Simulation summary

- monoclinic AlAgSr₂ [P2₁/m, no. 11], (100) face, 11.9 Å film: HSE06 hybrid DFT (remark: doubtful: it includes the strain energy of another functional's geometry) E_surf 0.48 J/m²
- Ti2Rh4Ni2B [I4/mmm], (101) surface, 13.2 Å film: r2SCAN meta-GGA E_surf 2.37 J/m²
- tetragonal MgBa₂F₆ [I4/mmm, no. 139], (100) face, 6.0 Å film: r2SCAN meta-GGA E_surf 0.68 J/m²
- orthorhombic RhScSi₃ [Cmmm, no. 65], (100) face, 5.9 Å film: PET-OMAD-S (machine-learned potential) E_surf 1.57 J/m²
- Co2AuCu3Sn6 [P312], (11-20) surface, 3.5 Å film: HSE06 hybrid DFT (remark: doubtful: it includes the strain energy of another functional's geometry) E_surf 0.91 J/m²
- monoclinic In₂AuBa₈ [C2/m, no. 12], (110) face, 11.2 Å film: PET-MAD-S 1.6 (machine-learned potential) E_surf 0.46 J/m²
- monoclinic Al₂Ga₂AsSb₃ [Cm, no. 8], (010) face, 4.3 Å film: r2SCAN meta-GGA E_surf 0.51 J/m²
- RbKCdO2 [I4mm], (100) surface, 8.0 Å film: DFT (PBEsol) E_surf 0.32 J/m²
- CsAlCl4 [Pnma], (100) surface, 5.8 Å film: r2SCAN meta-GGA E_surf 0.08 J/m²
- tetragonal CoZrHfSi₂ [I-4m2, no. 119], (100) face, 7.6 Å film: DFT (PBEsol) E_surf 1.76 J/m²
- zinc-blende AlAs [F-43m], (110) surface, 4.0 Å film: PBEsol+D3(BJ) (remark: doubtful: it includes the strain energy of another functional's geometry) E_surf 0.90 J/m²
- tetragonal Zn₂Ca₃Sr [P4mm, no. 99], (110) face, 10.5 Å film: r2SCAN meta-GGA E_surf 0.57 J/m²
- tetragonal Pt₃RhNb₄ [P4/mmm, no. 123], (110) face, 7.9 Å film: HSE06 hybrid DFT (remark: doubtful: it includes the strain energy of another functional's geometry) E_surf 2.71 J/m²
- full-Heusler SnNi₂Ti, (110) face, 4.3 Å film: r2SCAN+rVV10 E_surf 1.77 J/m²
- Fe3C-type Pt₃Si, (001) face, 13.8 Å film: r2SCAN meta-GGA E_surf 1.78 J/m²
- TaNbC2 [R3m], (11-20) surface, 9.3 Å film: PET-OMAD-S (machine-learned potential) E_surf 3.25 J/m²
- tetragonal Mo₃Ta₂ [P4/mmm, no. 123], (110) face, 9.0 Å film: MACE-MPA-0 (machine-learned potential) E_surf 2.78 J/m²
- tetragonal CuRh₈ [I4/mmm, no. 139], (110) face, 16.9 Å film: r2SCAN meta-GGA E_surf 2.53 J/m²
- alpha-WNbLiO₆, (100) face, 9.4 Å film: r2SCAN+rVV10 (remark: doubtful: it includes the strain energy of another functional's geometry) E_surf 1.08 J/m²
- Cd4HgS4Se [Cm], (010) surface, 6.2 Å film: PET-MAD-S 1.6+D3(BJ) (machine-learned potential) E_surf 0.55 J/m²
- tetragonal lithia [P4₂/mnm, no. 136], (001) face, 18.4 Å film: r2SCAN meta-GGA E_surf 1.30 J/m²
- monoclinic SnAuPd₄ [C2/m, no. 12], (100) face, 8.4 Å film: r2SCAN+SOC (remark: doubtful: it includes the strain energy of another functional's geometry) E_surf 1.48 J/m²
- hexagonal Al₃ZnMg₃ [P6₃/m, no. 176], (10-11) face, 7.7 Å film: vdW-DF2 (remark: doubtful: it includes the strain energy of another functional's geometry) E_surf 0.50 J/m²
- double perovskite CoCa₂TeO₆, (010) face, 5.6 Å film: HSE06 hybrid DFT E_surf 1.39 J/m²